First-principles data

crystal & space group & case & method & remark & result \\
\hline
iron (Fe) & - & slab cut parallel to the (001) plane, film thickness ~9 Å & GGA-PBEsol & - & average DOS within approximately ±0.2 eV of the Fermi level 0.885 states/eV per atom; spin polarisation in the vicinity of the Fermi level -32.03 %; maximum site-projected spin moment 2.624 μB \\
hexagonal CMoN2Nb2 & P-6m2 & (11-20) surface, 5.9 Å slab & rev-vdW-DF2 & - & work function φ 4.34 eV \\
hcp hafnium & - & (11-20) surface, 4.8 Å slab & r²SCAN & doubtful: it includes the strain energy of another functional's geometry & surface energy σ 2.00 J/m2 \\
rhombohedral BiSbSeTe2 & R3m & - & PBE+D3(BJ) & - & formation enthalpy -0.24 eV per atom \\
monoclinic NbP2Ta & Cm & - & GGA-PBE & doubtful: it includes the strain energy of another functional's geometry & formation enthalpy -1.00 eV per atom \\
1T-SnSe2 & P-3m1 & sheet, 2 layers & PBE+D3(BJ) & - & cleavage energy Ecl 0.37 J/m2 \\
Si2CGe & Pmn21 & (100) surface, 6.8 Å film & GGA-PBEsol & - & E_vac − E_VBM 4.90 eV \\
trigonal Cd4S3Se3Zn2 & P3m1 & neutral point defect V_Cd (site 4 of 4), periodic cell with 36 atoms & GGA-PBE & - & mean radial shift ⟨Δr⟩ of the defect's first neighbours (negative if inward) -0.067 Å; maximum change in position of a host atom 0.134 Å \\
SnSiGe2 & R3m & - & WC & - & calculated band gap 0.00 eV \\
triclinic InSb3Se3Te3 & P1 & neutral point defect V_Te (next to 2 In and 1 Sb), 30-atom simulation cell, with respect to the elemental phases & PET-MAD-S 1.6+D3(BJ) (machine-learned potential) & - & E_form 1.46 eV \\
orthorhombic Hf3O8Zr & Pmm2 & neutral point defect Zr_Hf (site 1 of 2), periodic cell with 24 atoms & GGA-PBE & - & mean radial shift ⟨Δr⟩ of the defect's first neighbours (negative if inward) 0.015 Å; maximum change in position of a host atom 0.016 Å \\
Hf2ZrCN2 & I4mm & - & PET-OMat-S (machine-learned potential) & - & B0 241 GPa \\